Computed values

H5NBr2 in Imm2 was studied in HSE06+D3, where its computed bandgap equals 5.68 eV. ZrFeNiSi2 in I-4m2 was studied in DFT-PBEsol, where its heat of formation equals -0.82 eV per atom.